Computed values

formula & symmetry & system & theory & remark & result \\
\hline
PtSe$_8$Sn$_2$Ta & Pm, #6 & - & r2SCAN+rVV10 & - & calculated E$_g$ 0.0 eV \\
Al$_4$Fe$_5$Si & P4/mmm, #123 & (1 1 0) surface plane, 8.0 Å slab & GGA-PBEsol & - & net magnetic moment μ 0.6 μ_B/atom \\
Hf$_4$Rh$_3$Ru & I4/mmm, #139 & (1 0 0) surface plane, 6.8 Å slab & DFT-LDA & - & density of states within about 0.2 eV of the Fermi energy 0.741 states/eV per atom \\
AuPdPt$_4$ & P4/mmm, #123 & - & PET-MAD-S 1.6 (machine-learned potential) & without LO-TO splitting & highest Γ-point phonon frequency 188 cm⁻¹ \\